Computed values

| Crystal | Space group | System | Theory | Remark | Surface energy [J/m2] |
|---|---|---|---|---|---|
| NaGaAs | C2/m | (001) slab, thickness t = 21.3 Å | LAK | doubtful: it includes the strain energy of another functional's geometry | 0.3 |